Computed values

When trigonal HfCs2F6 in P-3m1, No. 164 is calculated with revPBE, the computed band gap is 8.0 eV.
We ran WC on C54 TiSi2 in Fddd (at 6 GPa) and found that its computed band gap is 0.0 eV. In the lab, TiSi2 (face-centred orthorhombic, Fddd) at ambient pressure shows a band gap of 0 eV (a metal, no gap).